First-principles data

1. HfTi3Si4 (Pm, no. 6), Sc-on-Hf substitution, site fraction 1/4: r2SCAN meta-GGA (remark: doubtful: it includes the strain energy of another functional's geometry) energy of substitution 0.10 eV